Calculated properties

Within r²SCAN, the (001) surface of Ti8C2N in C2/m (13.4 Å film) is found to have a mean distance to the nearest neighbour of 2.066 Å, a distance between the film's outermost nuclei of 11.61 Å and a shortest distance between two atoms of 2.027 Å.
Within r²SCAN, the (10-10) surface of NbNi2Al in P63/mmc (10.4 Å film) is found to have a mean distance to the nearest neighbour of 2.408 Å, a distance between the film's outermost nuclei of 9.013 Å and a shortest distance between two atoms of 2.345 Å.
Within GGA-PBEsol, the (110) surface of Co2Ni2GeSi3 in Fmm2 (6.6 Å film) is found to have a mean distance to the nearest neighbour of 2.303 Å, a distance between the film's outermost nuclei of 4.678 Å and a shortest distance between two atoms of 2.217 Å.
Within r²SCAN, the (010) surface of Ag3Zn3Al2 in C2/m (6.9 Å film) is found to have a mean distance to the nearest neighbour of 2.674 Å, a distance between the film's outermost nuclei of 4.832 Å and a shortest distance between two atoms of 2.574 Å.
The (10-10) surface plane of RhGe4 (rhodium germanide) in P3_121 (t_film = 8.9 Å) was studied in r²SCAN, where its mean distance to the nearest neighbour equals 2.472 Å, its distance between the film's outermost nuclei equals 7.958 Å and its shortest distance between two atoms equals 2.371 Å.
the (001) In3Se2S2 surface in C2/m (t_film = 13.3 Å) was studied in r²SCAN, where its mean distance to the nearest neighbour equals 2.667 Å, its distance between the film's outermost nuclei equals 11.80 Å and its shortest distance between two atoms equals 2.582 Å.
Within r²SCAN, the (100) surface of YCoSi in P4/nmm (7.8 Å film) is found to have a mean distance to the nearest neighbour of 2.406 Å, a distance between the film's outermost nuclei of 6.130 Å and a shortest distance between two atoms of 2.229 Å.
Within HSE, the (100) VLuO3 perovskite surface (t_film = 11.1 Å) is found to have a mean distance to the nearest neighbour of 1.996 Å, a distance between the film's outermost nuclei of 10.10 Å and a shortest distance between two atoms of 1.868 Å.
The (010) surface plane of Sr5CaZn6 intermetallic in Cmmm (t_film = 8.0 Å) was studied in r²SCAN, where its mean distance to the nearest neighbour equals 3.186 Å, its distance between the film's outermost nuclei equals 5.500 Å and its shortest distance between two atoms equals 3.055 Å.
The (110) surface plane of VFeGa intermetallic in I4mm (t_film = 10.0 Å) was studied in r²SCAN, where its mean distance to the nearest neighbour equals 2.348 Å, its distance between the film's outermost nuclei equals 8.636 Å and its shortest distance between two atoms equals 2.253 Å.
Within r²SCAN, the (110) surface plane of YZr2Ga intermetallic in Cmcm (t_film = 8.3 Å) is found to have a mean distance to the nearest neighbour of 2.840 Å, a distance between the film's outermost nuclei of 7.658 Å and a shortest distance between two atoms of 2.696 Å.
The (010) surface plane of Sr8MgIn2 intermetallic in Immm (t_film = 9.6 Å) was studied in r²SCAN, where its mean distance to the nearest neighbour equals 3.580 Å, its distance between the film's outermost nuclei equals 12.15 Å and its shortest distance between two atoms equals 3.405 Å.
the (001) AuCsSe2S surface in C2/c (t_film = 10.6 Å) was studied in HSE, where its mean distance to the nearest neighbour equals 2.544 Å, its distance between the film's outermost nuclei equals 9.995 Å and its shortest distance between two atoms equals 2.222 Å.
Within r²SCAN, the (100) surface plane of Mg2Au2Ag3 intermetallic in C2/m (t_film = 8.8 Å) is found to have a mean distance to the nearest neighbour of 2.762 Å, a distance between the film's outermost nuclei of 7.793 Å and a shortest distance between two atoms of 2.703 Å.
Within GGA-PBEsol, a slab model of the (001) surface of Au2Ga5 intermetallic (approximately 10 Å thick, indexed in the ordered unit cell, with Ag on the outermost Au sites) is found to have a mean distance to the nearest neighbour of 2.599 Å, a height between the outermost atoms of 8.201 Å and a distance from a replaced site to the nearest atom of the rest of the film of 2.603 Å.
the (10-10) Fr3OI surface in P6_3/mmc (t_film = 21.1 Å) was studied in r²SCAN, where its mean distance to the nearest neighbour equals 3.126 Å, its distance between the film's outermost nuclei equals 18.83 Å and its shortest distance between two atoms equals 2.851 Å.
Within GGA-PBEsol, the (10-10) C14 Zn2Ti surface in P6_3/mmc (t_film = 4.3 Å) is found to have a mean distance to the nearest neighbour of 2.519 Å, a distance between the film's outermost nuclei of 3.166 Å and a shortest distance between two atoms of 2.424 Å.
The (10-10) surface plane of Sc3ZnAl3Ge2 (scandium zinc aluminum germanide) in P-62m (t_film = 5.9 Å) was studied in r²SCAN, where its mean distance to the nearest neighbour equals 2.634 Å, its distance between the film's outermost nuclei equals 4.569 Å and its shortest distance between two atoms equals 2.584 Å.
Within r²SCAN, the (0001) surface plane of Au3Cu3Ga intermetallic in P6_3/m (t_film = 9.0 Å) is found to have a mean distance to the nearest neighbour of 2.599 Å, a distance between the film's outermost nuclei of 6.989 Å and a shortest distance between two atoms of 2.554 Å.
The (11-20) surface plane of SrAg2Te2 (strontium silver telluride) in P-3m1 (t_film = 13.9 Å) was studied in HSE, where its mean distance to the nearest neighbour equals 2.912 Å, its distance between the film's outermost nuclei equals 12.15 Å and its shortest distance between two atoms equals 2.763 Å.
Within r²SCAN, the (100) surface plane of LaPtAuAl2 intermetallic in P4/nmm (t_film = 4.4 Å) is found to have a mean distance to the nearest neighbour of 2.560 Å, a distance between the film's outermost nuclei of 3.045 Å and a shortest distance between two atoms of 2.413 Å.
Within r²SCAN, the (110) surface plane of Ti2WNi intermetallic in P4/mmm (t_film = 10.9 Å) is found to have a mean distance to the nearest neighbour of 2.580 Å, a distance between the film's outermost nuclei of 8.724 Å and a shortest distance between two atoms of 2.477 Å.
Within GGA-PBEsol, a slab model of the (001) surface of CsHg2GaSe4 (cesium mercury gallium selenide) (approximately 9 Å thick, indexed in the ordered unit cell, with Cd on the outermost Hg sites) is found to have a mean distance to the nearest neighbour of 2.583 Å, a height between the outermost atoms of 7.361 Å and a distance from a replaced site to the nearest atom of the rest of the film of 2.456 Å.
Within HSE, the (100) layered perovskite TiLaNaO4 surface (t_film = 7.5 Å) is found to have a mean distance to the nearest neighbour of 2.019 Å, a distance between the film's outermost nuclei of 6.324 Å and a shortest distance between two atoms of 1.698 Å.